First-principles data

peroxide defect formed by hole self-trapping (charge state +2) in a-InGaZnO4 (cooling rate 270 K/ps), residing within a few Å of an O atom with states at the top of the valence band, original first shell: Ga at 1.82 Å, Zn at 1.86 Å, In at 2.24 Å by DD-PBE0 (remark: a learned potential made the glass; not checked against measurements, and a related check on crystals missed; one site in one model) => (2+/0) transition level below the conduction band 2.31 eV, (2+/0) transition level above the valence band 1.26 eV
substitutional N at the O site in a-InGaZnO with In:Ga:Zn = 5:1:3, original O-site coordination: 1 Zn + 3 In at 2.06, 2.09, 2.12 and 2.46 Å, respectively by r2SCAN meta-GGA (remark: a learned potential made the glass; not checked against measurements, and a related check on crystals missed; a single hole may be bound too weakly; one site in one model) => (1+/0) donor level below the conduction band 0.66 eV, (0/1-) acceptor level below the conduction band 0.13 eV, (1+/0) donor level above the valence band 0.31 eV, (0/1-) acceptor level above the valence band 0.83 eV